Simulation summary

MACE-MPA-0 (machine-learned potential) predicts that Pb4Sn2SeTe5 (P3m1) has a Hill shear modulus of 18.83 GPa, a Hill-averaged Young's modulus of 48.15 GPa, a single-crystal elastic constant C11 of 61.97 GPa, a single-crystal elastic constant C12 of 21.25 GPa, a single-crystal elastic constant C13 of 27.47 GPa and a single-crystal elastic constant C33 of 50.45 GPa.

GGA-PBEsol predicts that K2PbBr6 (I4/m, No. 87) has a Hill shear modulus of 4.51 GPa, a Hill-averaged Young's modulus of 12.18 GPa, a single-crystal elastic constant C11 of 18.74 GPa, a single-crystal elastic constant C12 of 8.78 GPa and a single-crystal elastic constant C13 of 11.56 GPa.

MACE-MPA-0 (machine-learned potential) gives NbPd (P4/mmm, No. 123) a Hill shear modulus of 67.04 GPa, a Hill-averaged Young's modulus of 179.9 GPa, a single-crystal elastic constant C11 of 297.3 GPa, a single-crystal elastic constant C12 of 132.3 GPa, a single-crystal elastic constant C13 of 136.9 GPa and a single-crystal elastic constant C33 of 301.6 GPa.

SevenNet-l3i5 (machine-learned potential) predicts that Nb7Ni (R-3m) has a Hill shear modulus of 27.43 GPa, a Hill-averaged Young's modulus of 78.23 GPa, a single-crystal elastic constant C11 of 204.4 GPa, a single-crystal elastic constant C12 of 154.3 GPa, a single-crystal elastic constant C13 of 164.2 GPa and a single-crystal elastic constant C33 of 213.2 GPa.

LDA gives SnBr2 (P-3m1, No. 164) a Hill shear modulus of 8.42 GPa, a Hill-averaged Young's modulus of 21.97 GPa, a single-crystal elastic constant C11 of 35.90 GPa, a single-crystal elastic constant C12 of 13.07 GPa and a single-crystal elastic constant C13 of 13.09 GPa.

SevenNet-0 (machine-learned potential) gives SmMn2Ga2 (I4/mmm) (remark: not the ground state) a Hill shear modulus of 17.46 GPa, a Hill-averaged Young's modulus of 48.76 GPa, a single-crystal elastic constant C11 of 80.57 GPa, a single-crystal elastic constant C12 of 77.19 GPa, a single-crystal elastic constant C13 of 68.32 GPa and a single-crystal elastic constant C33 of 124.6 GPa.

rVV10 predicts that C10H5ClF2P2OS (P-1, No. 2) has a Hill shear modulus of 4.69 GPa, a Hill-averaged Young's modulus of 12.55 GPa and a polycrystalline Poisson's ratio ν (Hill average) of 0.339.

PET-OMat-S (machine-learned potential) gives AlWMo2Co12 (P-6m2, No. 187) a Hill shear modulus of 106.7 GPa, a Hill-averaged Young's modulus of 273.8 GPa, a single-crystal elastic constant C11 of 368.7 GPa, a single-crystal elastic constant C12 of 155.1 GPa, a single-crystal elastic constant C13 of 110.8 GPa and a single-crystal elastic constant C33 of 403.7 GPa.

PET-OMat-S (machine-learned potential) predicts that Ba6MgLi (I4/mmm, No. 139) has a Hill shear modulus of 6.23 GPa, a Hill-averaged Young's modulus of 15.26 GPa, a single-crystal elastic constant C11 of 16.16 GPa, a single-crystal elastic constant C12 of 6.22 GPa, a single-crystal elastic constant C13 of 6.54 GPa and a single-crystal elastic constant C33 of 12.82 GPa.

r²SCAN predicts that Na2ThP2 (P-3m1, No. 164) has a Hill shear modulus of 33.20 GPa, a Hill-averaged Young's modulus of 81.95 GPa, a single-crystal elastic constant C11 of 112.7 GPa, a single-crystal elastic constant C12 of 33.52 GPa and a single-crystal elastic constant C13 of 29.56 GPa.

MACE-MPA-0 (machine-learned potential) predicts that YRh2GaSi (P4/nmm) has a Hill shear modulus of 36.60 GPa, a Hill-averaged Young's modulus of 100.3 GPa, a single-crystal elastic constant C11 of 176.9 GPa, a single-crystal elastic constant C12 of 89.16 GPa, a single-crystal elastic constant C13 of 113.6 GPa and a single-crystal elastic constant C33 of 173.5 GPa.

GGA-PBEsol gives Hg2MgSeTe2 (P3m1, No. 156) (with the lattice vectors of Hg2CdSeTe2) a Hill shear modulus of 13.45 GPa, a Hill-averaged Young's modulus of 36.13 GPa, a single-crystal elastic constant C11 of 62.22 GPa, a single-crystal elastic constant C12 of 31.35 GPa, a single-crystal elastic constant C13 of 24.18 GPa and a single-crystal elastic constant C33 of 61.45 GPa.

PET-OMat-S (machine-learned potential) predicts that MgTaPtAu (I-4m2, No. 119) has a Hill shear modulus of 50.61 GPa, a Hill-averaged Young's modulus of 133.7 GPa, a highest Γ-point phonon frequency of the simulation cell of 330.6 cm-1, a total-energy difference E − E(ordered P4mm) of 7.565 meV/atom, a polycrystalline Poisson's ratio ν (Hill average) of 0.321 and a longitudinal wave velocity of the polycrystalline aggregate of 3.627 km/s.

PET-OMat-S (machine-learned potential) predicts that Ta3Nb2CN4 (P3m1, No. 156) has a Hill shear modulus of 202.3 GPa, a Hill-averaged Young's modulus of 501.5 GPa, a single-crystal elastic constant C11 of 578.3 GPa, a single-crystal elastic constant C12 of 174.6 GPa, a single-crystal elastic constant C13 of 165.1 GPa and a single-crystal elastic constant C33 of 735.8 GPa.

MACE-MPA-0 (machine-learned potential) gives SrCo3O4 (P4/mmm, No. 123) a Hill shear modulus of 35.63 GPa, a Hill-averaged Young's modulus of 90.61 GPa, a single-crystal elastic constant C11 of 234.8 GPa, a single-crystal elastic constant C12 of 29.87 GPa, a single-crystal elastic constant C13 of 29.17 GPa and a single-crystal elastic constant C33 of 61.16 GPa.

PET-OMat-S (machine-learned potential) predicts that HfCo2Sn (P4_2/mmc, No. 131) has a Hill shear modulus of 61.57 GPa, a Hill-averaged Young's modulus of 160.1 GPa, a highest Γ-point phonon frequency of the simulation cell of 204.5 cm-1, a total-energy difference E − E(ordered Fm-3m) of 145.7 meV/atom, a polycrystalline Poisson's ratio ν (Hill average) of 0.300 and a longitudinal wave velocity of the polycrystalline aggregate of 4.419 km/s.